formula & functional & Ec − EF at the interface [eV] \\
\hline
Ni(111)/Si3N4(0001) (β-silicon nitride type) stack & r2SCAN+rVV10 with HSE06 band edges & 3.93 \\